First-principles data

When tetragonal Mg₄FeO₅ [#87] is calculated with PBEsol+U, the static relative permittivity is 11.7.

We ran r²SCAN on monoclinic Zn₂Si₅O₁₂ [#4] and found that its static relative permittivity is 4.7.

We ran r²SCAN+U, with HSE06's ε∞ on tetragonal FeSbO₄ [#109] and found that its static relative permittivity is 14.9.

When GeSi2O6 [C2/c] is calculated with r²SCAN, the static relative permittivity is 5.0.

When tetragonal LiBa₄IrW₂O₁₂ [#123] is calculated with r²SCAN+U, the static relative permittivity is 24.5.

When orthorhombic AuSi₂AsP₂ [#36] is calculated with HSEsol, the static relative permittivity is 15.2.

When triclinic BiNiO₃ [#2] is calculated with r²SCAN+U, with HSE06's ε∞, the static relative permittivity is 23.9.

When monoclinic WO3 [P21/c] is calculated with r²SCAN+U, the static relative permittivity is 77.7. As measured, it has a static permittivity of 300.

We ran r²SCAN+rVV10 on rhombohedral NaInSe₂ [#166] and found that its static relative permittivity is 15.3.

When triclinic Zn₈(NH₂)₈ClF₇ [#1] is calculated with r²SCAN, the static relative permittivity is 4.6.

We ran HSEsol on monoclinic CsCuZnTiS₄ [#3] and found that its static relative permittivity is 6.3.

We ran r²SCAN0 on Cs2HfF6 [P-3m1] and found that its static relative permittivity is 7.3.

We ran r²SCAN on rhombohedral CaSi(BO₃)₂ [#148] and found that its static relative permittivity is 8.4.

We ran r²SCAN on monoclinic ordered Ge₀.₅Si₀.₅As [#8] and found that its static relative permittivity is 10.2.

We ran r²SCAN on 3C-SiC and found that its static relative permittivity is 9.8. When SiC (F-43m) is measured, the static permittivity is 9.7 (3C, 298 K).

We ran r²SCANh on orthorhombic BaWON₂ [#33] and found that its static relative permittivity is 22.8.